Calculated properties

| Formula | Symmetry | Theory | Magnitude of the Seebeck coefficient at an electron concentration of 10¹⁸ cm⁻³ in that model [μV/K] | HSE06 electron DOS effective mass [mₑ] |
|---|---|---|---|---|
| CaHgO2 | R-3m, #166 | PBEsol, with HSE06's band energies | 540 | 2.38 |
| ScAlN2 | Pmc21, #26 | PBEsol, with HSE06's band energies | 460 | 0.82 |